DFT results

DFT-PBEsol run on Mg-Zr co-doped wurtzite GaN with 8.33% Mg and 8.33% Zr on the cation sites, relaxed lattice parameters and positions (zero stress), one Ga40Mg4Zr4N48 SQS, no configurational averaging (remark: not checked against measurements) finished: longitudinal sound speed along c at open circuit = 7.42 km/s
DFT (LDA) run on Zn-Si co-doped wurtzite GaN with 16.7% Zn and 16.7% Si on the cation sites, film orientation (0001), -2% biaxial strain, Ga32Zn8Si8N48 simulation cell, one quasi-random structure (remark: not checked against measurements) finished: longitudinal sound speed along c at open circuit = 8.62 km/s
DFT-r2SCAN run on Mg-substituted wurtzite ZnO (33.3% cation-site substitution), relaxed lattice parameters and positions (zero stress), one Zn32Mg16O48 SQS, no configurational averaging (remark: not checked against measurements) finished: longitudinal sound speed along c at open circuit = 6.85 km/s
DFT (LDA) run on wurtzite Zn0.67Mg0.33O with aluminum substituted on 8.33% of cation sites and a compensating cation-vacancy concentration of 4.17% of cation sites, relaxed lattice parameters and positions (zero stress), one Zn26Mg16Al4O48 SQS, no configurational averaging (remark: not checked against measurements) finished: longitudinal sound speed along c at open circuit = 6.52 km/s
DFT-PBEsol run on Mg-substituted wurtzite ZnO (16.7% cation-site substitution), film orientation (0001), +1% biaxial strain, Zn40Mg8O48 simulation cell, one quasi-random structure (remark: not checked against measurements) finished: longitudinal sound speed along c at open circuit = 6.31 km/s
DFT-r2SCAN run on Sr-Si co-doped wurtzite AlN with 8.33% Sr and 8.33% Si on the cation sites, relaxed lattice parameters and positions (zero stress), one Al40Sr4Si4N48 SQS, no configurational averaging finished: longitudinal sound speed along c at open circuit = 10.04 km/s
DFT-PBEsol run on wurtzite Al0.75Sc0.25N with 4.17% of the anions replaced by P, relaxed lattice parameters and positions (zero stress), one Al36Sc12P2N46 SQS, no configurational averaging finished: longitudinal sound speed along c at open circuit = 9.14 km/s
DFT (LDA) run on Zn-Zr co-doped wurtzite AlN with 12.5% Zn and 12.5% Zr on the cation sites, relaxed lattice parameters and positions (zero stress), one Al36Zn6Zr6N48 SQS, no configurational averaging finished: longitudinal sound speed along c at open circuit = 8.67 km/s
r2SCAN+rVV10 run on Sc-substituted wurtzite AlN (25% cation-site substitution), film orientation (0001), -1% biaxial strain, Al36Sc12N48 simulation cell, one quasi-random structure (remark: not checked against measurements) finished: longitudinal sound speed along c at open circuit = 9.58 km/s
r2SCAN+rVV10 run on wurtzite Al0.83Sc0.17N with In on 2.08% of the cation sites, stress-free, one quasi-random Al39Sc8InN48 cell finished: longitudinal sound speed along c at open circuit = 9.73 km/s
DFT-r2SCAN run on wurtzite Zn0.67Mg0.33O with zirconium substituted on 4.17% of cation sites and a compensating cation-vacancy concentration of 4.17% of cation sites, relaxed lattice parameters and positions (zero stress), one Zn28Mg16Zr2O48 SQS, no configurational averaging (remark: not checked against measurements) finished: longitudinal sound speed along c at open circuit = 5.77 km/s
DFT (LDA) run on wurtzite GaN with Zn on 25% of the cation sites and Zr on 25% of the cation sites, stress-free, one quasi-random Ga24Zn12Zr12N48 cell (remark: not checked against measurements) finished: longitudinal sound speed along c at open circuit = 6.32 km/s
DFT-r2SCAN run on wurtzite BeO with Mg on 16.7% of the cation sites, stress-free, one quasi-random Be40Mg8O48 cell (remark: not checked against measurements) finished: longitudinal sound speed along c at open circuit = 11.07 km/s
DFT-PBEsol run on Sc-substituted wurtzite GaN (8.33% cation-site substitution), film orientation (0001), -3% biaxial strain, Ga44Sc4N48 simulation cell, one quasi-random structure (remark: not checked against measurements) finished: longitudinal sound speed along c at open circuit = 8.14 km/s
DFT-HSE06 run on Zn-Ti co-doped wurtzite Al0.67Sc0.33N with 8.33% Zn and 8.33% Ti on the cation sites, relaxed lattice parameters and positions (zero stress), one Al24Sc16Ti4Zn4N48 SQS, no configurational averaging finished: longitudinal sound speed along c at open circuit = 7.98 km/s
DFT (LDA) run on wurtzite GaN with Mg on 8.33% of the cation sites and Hf on 8.33% of the cation sites, stress-free, one quasi-random Ga40Mg4Hf4N48 cell (remark: not checked against measurements) finished: longitudinal sound speed along c at open circuit = 7.27 km/s
DFT-PBEsol run on wurtzite AlN with Zr on 6.25% of the cation sites and compensating vacancies on 2.08% of the cation sites, (0001) film at 0% biaxial strain, one quasi-random Al44Zr3N48 cell (remark: not checked against measurements) finished: longitudinal sound speed along c at open circuit = 9.84 km/s
DFT (LDA) run on La-substituted wurtzite AlN (16.7% cation-site substitution), film orientation (0001), -3% biaxial strain, Al40La8N48 simulation cell, one quasi-random structure (remark: not checked against measurements) finished: longitudinal sound speed along c at open circuit = 8.93 km/s
DFT-HSE06 run on B-substituted wurtzite Al0.67Sc0.33N (12.5% cation-site substitution), relaxed lattice parameters and positions (zero stress), one Al26Sc16B6N48 SQS, no configurational averaging finished: longitudinal sound speed along c at open circuit = 8.06 km/s
DFT-r2SCAN run on wurtzite AlN with 2.08% Zn on the cation sublattice and 2.08% O on the anion sublattice, relaxed lattice parameters and positions (zero stress), one Al47ZnN47O SQS, no configurational averaging finished: longitudinal sound speed along c at open circuit = 11.05 km/s
DFT-PBEsol run on Gd-substituted wurtzite Ga0.75Sc0.25N (2.08% cation-site substitution), relaxed lattice parameters and positions (zero stress), one Ga35Sc12GdN48 SQS, no configurational averaging (remark: not checked against measurements) finished: longitudinal sound speed along c at open circuit = 7.00 km/s
r2SCAN+rVV10 run on Lu-substituted wurtzite GaN (33.3% cation-site substitution), film orientation (0001), -2% biaxial strain, Ga32Lu16N48 simulation cell, one quasi-random structure (remark: not checked against measurements) finished: longitudinal sound speed along c at open circuit = 5.94 km/s
DFT-HSE06 run on Sr-Ti co-doped wurtzite AlN with 4.17% Sr and 4.17% Ti on the cation sites, relaxed lattice parameters and positions (zero stress), one Al44Sr2Ti2N48 SQS, no configurational averaging finished: longitudinal sound speed along c at open circuit = 10.26 km/s
DFT-r2SCAN run on Gd-substituted wurtzite Ga0.75Sc0.25N (8.33% cation-site substitution), relaxed lattice parameters and positions (zero stress), one Ga32Sc12Gd4N48 SQS, no configurational averaging (remark: not checked against measurements) finished: longitudinal sound speed along c at open circuit = 6.73 km/s
r2SCAN+rVV10 run on Sc-substituted wurtzite AlN (16.7% cation-site substitution), relaxed lattice parameters and positions (zero stress), one Al40Sc8N48 SQS, no configurational averaging finished: longitudinal sound speed along c at open circuit = 9.89 km/s
DFT-r2SCAN run on wurtzite Al0.67Sc0.33N with Zn on 8.33% of the cation sites and Hf on 8.33% of the cation sites, stress-free, one quasi-random Al24Sc16Hf4Zn4N48 cell finished: longitudinal sound speed along c at open circuit = 7.34 km/s
r2SCAN+rVV10 run on wurtzite AlN with In on 4.17% of the cation sites, stress-free, one quasi-random Al46In2N48 cell finished: longitudinal sound speed along c at open circuit = 10.74 km/s
r2SCAN+rVV10 run on Sc-substituted wurtzite AlN (50% cation-site substitution), film orientation (0001), 0% biaxial strain, Al24Sc24N48 simulation cell, one quasi-random structure (remark: not checked against measurements) finished: longitudinal sound speed along c at open circuit = 7.96 km/s
DFT (LDA) run on Ga-Y co-doped wurtzite AlN with 8.33% Ga and 8.33% Y on the cation sites, relaxed lattice parameters and positions (zero stress), one Al40Ga4Y4N48 SQS, no configurational averaging finished: longitudinal sound speed along c at open circuit = 9.62 km/s
DFT-r2SCAN run on Lu-substituted wurtzite AlN (8.33% cation-site substitution), film orientation (0001), +2% biaxial strain, Al44Lu4N48 simulation cell, one quasi-random structure (remark: not checked against measurements) finished: longitudinal sound speed along c at open circuit = 9.08 km/s
DFT-r2SCAN run on Be-substituted wurtzite ZnO (8.33% cation-site substitution), film orientation (0001), +1% biaxial strain, Zn44Be4O48 simulation cell, one quasi-random structure (remark: not checked against measurements) finished: longitudinal sound speed along c at open circuit = 6.49 km/s
DFT (LDA) run on wurtzite Al0.75Sc0.25N with B on 8.33% of the cation sites, stress-free, one quasi-random Al32Sc12B4N48 cell finished: longitudinal sound speed along c at open circuit = 9.08 km/s